- RbLiOsCl$_6$ (P312): r2SCAN+rVV10 in-plane electron effective mass m*$_{ab}$ 7.2 m_0, electron effective mass along [001] 20 m_0
- PtF$_4$ (P2$_1$2$_1$2$_1$): DFT (r2SCAN) m$_e$* along a 5.1 m_0, electron effective mass along [001] 9.0 m_0, electron effective mass along [010] 16 m_0
- LiSm$_2$MnS$_5$ (Cmc2$_1$): DFT (r2SCAN) electron effective mass along [001] 0.54 m_0, electron effective mass along [010] 0.65 m_0, m$_e$* along a 1.1 m_0
- Rb$_2$BiUTe$_4$ (P2/m): r2SCAN+rVV10 electron effective mass along [010] 0.16 m_0, m$_n$* at 8° to the bc-plane normal 0.42 m_0, electron mass 8° off the c-axis 0.75 m_0
- Nd$_4$Zr$_3$O$_{12}$ (P$\bar{1}$): DFT (r2SCAN) m$_e$* at 5° from b 1.2 m_0, electron effective mass in a direction tilted 5 degrees from the perpendicular to the ab plane 1.4 m_0, m$_n$* at 8° to the bc-plane normal 7.8 m_0
- Cs$_3$RbZn$_2$Sn$_2$ (Pm): DFT (r2SCAN) effective mass of electrons at an angle of 14° to the crystallographic a axis 0.65 m_0, electron effective mass along [010] 1.0 m_0, electron effective mass in a direction tilted 14 degrees from the perpendicular to the ab plane 1.3 m_0
- Cs$_2$TlMo$_3$F$_{12}$ (C2/m): r2SCAN+U electron effective mass along [010] 0.69 m_0, electron effective mass in a direction tilted 26 degrees from the perpendicular to the ab plane 1.8 m_0, electron effective mass at 7° from [10$\bar{1}$] 3.2 m_0
- Tl2PbMnBr6 (R-3): r2SCAN+U+rVV10 in-plane electron effective mass m*$_{ab}$ 0.78 m_0, electron effective mass along [001] 0.64 m_0
- K$_2$(NO$_2$)(NO$_3$) (P1): DFT (r2SCAN) electron effective mass perpendicular to the bc plane 4.3 m_0, electron mass 18° off the c-axis 6.2 m_0, electron effective mass at 18° from the normal to the ac plane 36 m_0
- K$_2$V$_8$O$_{21}$ (C2/m): DFT (r2SCAN) electron effective mass along [010] 0.61 m_0, m$_e$* along a 6.5 m_0
- Ba$_2$BiAlSe$_5$ (Cmc2$_1$): r2SCAN+rVV10 m$_e$* along a 0.20 m_0, electron effective mass along [001] 2.2 m_0, electron effective mass along [010] 6.4 m_0
- K2Ac2US6 (C2/m): r2SCAN+rVV10 m$_e$* along a 5.8 m_0, electron effective mass along [010] 8.5 m_0
- C14H12ClNO (Pc): r2SCAN+rVV10 electron effective mass at 6° from [101] 6.8 m_0, electron effective mass along [010] 9.1 m_0, electron mass 24° off the c-axis 20 m_0
- C$_5$H$_2$N$_4$ (Pca2$_1$): r2SCAN+rVV10 electron effective mass along [010] 11 m_0, electron effective mass along [001] 11 m_0, m$_e$* along a 14 m_0
- Cs$_3$CoI$_5$ (Pnma): r2SCAN+U+rVV10 electron effective mass along [010] 18 m_0
- PbZnMnF6 (P-31c): r2SCAN+U in-plane electron effective mass m*$_{ab}$ 0.62 m_0, electron effective mass along [001] 0.65 m_0
- Ag2HgSeCl2 (Cmc21): r2SCAN+rVV10 electron effective mass along [001] 0.27 m_0, electron effective mass along [010] 0.34 m_0, m$_e$* along a 0.43 m_0
- MgSb (Pbca): r2SCAN+rVV10 electron effective mass along [010] 0.30 m_0, m$_e$* along a 0.31 m_0, electron effective mass along [001] 0.67 m_0
- RbAl(SeO$_4$)$_2$ (P$\bar{3}$): DFT (r2SCAN) in-plane electron effective mass m*$_{ab}$ 0.60 m_0, electron effective mass along [001] 0.78 m_0
- NaC$_3$O$_3$N$_3$H$_3$Cl (P6$_3$/mmc): DFT (r2SCAN) in-plane electron effective mass m*$_{ab}$ 2.3 m_0, electron effective mass along [001] 4.3 m_0
- TlZnInCl6 (P312): r2SCAN+rVV10 in-plane electron effective mass m*$_{ab}$ 2.1 m_0, electron effective mass along [001] 1.1 m_0
- Rb$_2$PbW$_3$O$_{12}$ (R$\bar{3}$m): DFT (r2SCAN) in-plane electron effective mass m*$_{ab}$ 2.5 m_0, electron effective mass along [001] 2.1 m_0
- RbPbTaS$_4$ (P2$_1$/m): r2SCAN+rVV10 effective mass of electrons at an angle of 6° to the crystallographic a axis 1.3 m_0, electron effective mass along [010] 1.8 m_0, electron effective mass in a direction tilted 6 degrees from the perpendicular to the ab plane 13 m_0
- Pb$_3$SnTe$_4$ (P4/mmm): r2SCAN+rVV10 in-plane electron effective mass m*$_{ab}$ 0.19 m_0, electron effective mass along [001] 0.21 m_0